r2SCAN molecular dynamics predicts that the recoil ejection of NH3 from the surface of initially bare β-Si3N4(10-10), then modified (added HF: 6.8 per nm²) (kick along the outward normal to the group NH3 as a whole, which has no covalent bonds to the surface and whose N lies 0.69 Å below the highest atom, 1.32 nm² cell at 0 K, one trajectory after a recoil of 0.4899 eV) (remark: may be off, as the trajectory didn't conserve energy well) has a NH₃ center-of-mass kinetic energy along the surface normal at 22.3 fs of 0.42 eV and a NH₃ center-of-mass kinetic energy along the surface normal at 47.8 fs of 0.31 eV.